Simulation summary

* LaPd₂Sb₂ [P4/nmm, tetragonal]: r²SCAN density of electronic states g(E) within roughly 0.2 eV on either side of the Fermi level 0.349 states/eV per atom
* MnCoP (010) [Pnma, orthorhombic], film 6.8 angstroms in thickness: LDA density of electronic states g(E) within roughly 0.2 eV on either side of the Fermi level 0.708 states/eV per atom, near-EF spin polarization -18.11 %, largest local magnetic moment (spin contribution) 3.251 Bohr magnetons
* β-AgMgSb (100), film 6.7 angstroms in thickness: GGA-PBE density of electronic states g(E) within roughly 0.2 eV on either side of the Fermi level 0.167 states/eV per atom
* TiAs (titanium arsenide) [P6₃/mmc, hexagonal], (112̄0) surface plane, film 3.6 angstroms in thickness: GGA-PBE density of electronic states g(E) within roughly 0.2 eV on either side of the Fermi level 0.745 states/eV per atom
* WMo₂, film with its surfaces parallel to the (001) planes, roughly 13 Å in thickness, a {110} face of the cubic parent, outermost molybdenum substituted with ruthenium: LDA density of electronic states g(E) within roughly 0.2 eV on either side of the Fermi level 1.141 states/eV per atom
* half-Heusler YAuPb (110), film 9.5 angstroms in thickness: GGA-PBE density of electronic states g(E) within roughly 0.2 eV on either side of the Fermi level 0.451 states/eV per atom
* α-titanium tribromide: PBE+D3(BJ) density of electronic states g(E) within roughly 0.2 eV on either side of the Fermi level 0.716 states/eV per atom, near-EF spin polarization 99.99 %, largest local magnetic moment (spin contribution) 0.755 Bohr magnetons
* TaN (tantalum mononitride), film with its surfaces parallel to the (112̄0) planes, film thickness ~7 Å: GGA-PBE density of electronic states g(E) within roughly 0.2 eV on either side of the Fermi level 0.542 states/eV per atom
* HfZrN [Cmmm], (100) surface, 3.7 Å film: GGA-PBEsol density of electronic states g(E) within roughly 0.2 eV on either side of the Fermi level 0.779 states/eV per atom
* TiVO₄ (100) [I4̄m2, tetragonal], film 3.8 angstroms in thickness: GGA-PBE density of electronic states g(E) within roughly 0.2 eV on either side of the Fermi level 0.560 states/eV per atom, near-EF spin polarization 76.79 %, largest local magnetic moment (spin contribution) 0.516 Bohr magnetons
* ThSb (thorium monoantimonide), film with its surfaces parallel to the (001) planes, ca. 13 Å thick, outermost antimony exchanged for arsenic: GGA-PBEsol density of electronic states g(E) within roughly 0.2 eV on either side of the Fermi level 0.827 states/eV per atom
* lacunar spinel GaNb₄Se₈ (001), film 15.5 angstroms in thickness: LDA density of electronic states g(E) within roughly 0.2 eV on either side of the Fermi level 0.390 states/eV per atom
* PdPt, film with its surfaces parallel to the (101) planes, roughly 11 Å in thickness, a {111} face of the cubic parent, outermost palladium substituted with gold: LDA (remark: doubtful) density of electronic states g(E) within roughly 0.2 eV on either side of the Fermi level 1.609 states/eV per atom
* AuAg [P-6m2]: AM05 (remark: doubtful) density of electronic states g(E) within roughly 0.2 eV on either side of the Fermi level 0.297 states/eV per atom
* KFe₂As₂ (101) [I4/mmm, tetragonal], film 7.2 angstroms in thickness: GGA-PBEsol density of electronic states g(E) within roughly 0.2 eV on either side of the Fermi level 0.798 states/eV per atom, near-EF spin polarization -54.55 %, largest local magnetic moment (spin contribution) 2.226 Bohr magnetons
* HfTiVN₃ (112̄0) [P3m1, trigonal], film 4.6 angstroms in thickness: GGA-PBE (remark: doubtful) density of electronic states g(E) within roughly 0.2 eV on either side of the Fermi level 0.711 states/eV per atom
* Nb₂SC (010) [Imm2, orthorhombic], film 4.8 angstroms in thickness: GGA-PBE density of electronic states g(E) within roughly 0.2 eV on either side of the Fermi level 0.692 states/eV per atom
* RuTi, (110) film, about 9 Å thick: GGA-PBE density of electronic states g(E) within roughly 0.2 eV on either side of the Fermi level 0.725 states/eV per atom
* Ti₂VCN₂ (112̄0) [P3m1, trigonal], film 8.9 angstroms in thickness: r²SCAN density of electronic states g(E) within roughly 0.2 eV on either side of the Fermi level 0.391 states/eV per atom
* PtPdSi₂ (010) [Pmn2₁, orthorhombic], film 5.6 angstroms in thickness: r²SCAN density of electronic states g(E) within roughly 0.2 eV on either side of the Fermi level 0.529 states/eV per atom
* hcp copper: GGA-PBEsol density of electronic states g(E) within roughly 0.2 eV on either side of the Fermi level 0.325 states/eV per atom, average band velocity magnitude at EF 9.572 10⁵ m/s
* Heusler TiCo2Mn [Fm-3m], (110) surface, 8.3 Å film: r²SCAN (remark: doubtful) density of electronic states g(E) within roughly 0.2 eV on either side of the Fermi level 0.615 states/eV per atom, near-EF spin polarization -20.83 %, largest local magnetic moment (spin contribution) 3.761 Bohr magnetons
* CsAgF3 [I4/mcm], (100) surface, 6.3 Å film: r²SCAN density of electronic states g(E) within roughly 0.2 eV on either side of the Fermi level 0.197 states/eV per atom
* CuAu-type PtNi (110), film 9.5 angstroms in thickness: GGA-PBEsol density of electronic states g(E) within roughly 0.2 eV on either side of the Fermi level 2.189 states/eV per atom
* IrTe₂ (iridium ditelluride) [C2/m, monoclinic], (001) surface plane, film 8.8 angstroms in thickness: GGA-PBE density of electronic states g(E) within roughly 0.2 eV on either side of the Fermi level 0.314 states/eV per atom
* AgInSn [P3m1, trigonal]: LDA (remark: doubtful) density of electronic states g(E) within roughly 0.2 eV on either side of the Fermi level 0.357 states/eV per atom
* 3R-niobium diselenide [R3m, rhombohedral]: PBE+D3(BJ) density of electronic states g(E) within roughly 0.2 eV on either side of the Fermi level 0.865 states/eV per atom, average band velocity magnitude at EF 2.631 10⁵ m/s
* TiNbGe₂ (100) [Cmmm, orthorhombic], film 7.2 angstroms in thickness: GGA-PBEsol density of electronic states g(E) within roughly 0.2 eV on either side of the Fermi level 0.941 states/eV per atom
* Co (cobalt), film with its surfaces parallel to the (0001) planes, film thickness ~8 Å: GGA-PBE density of electronic states g(E) within roughly 0.2 eV on either side of the Fermi level 0.766 states/eV per atom, near-EF spin polarization -59.77 %, largest local magnetic moment (spin contribution) 1.756 Bohr magnetons
* L11 NiCu (101̄0), film 3.6 angstroms in thickness: GGA-PBEsol density of electronic states g(E) within roughly 0.2 eV on either side of the Fermi level 1.296 states/eV per atom, near-EF spin polarization -68.91 %, largest local magnetic moment (spin contribution) 0.634 Bohr magnetons
* MgCuAs (001) [P4/nmm, tetragonal], film 6.2 angstroms in thickness: GGA-PBE (remark: doubtful) density of electronic states g(E) within roughly 0.2 eV on either side of the Fermi level 0.060 states/eV per atom
* Li₂GaPTe (110) [P4/mmm, tetragonal], film 5.0 angstroms in thickness: GGA-PBE (remark: doubtful) density of electronic states g(E) within roughly 0.2 eV on either side of the Fermi level 0.522 states/eV per atom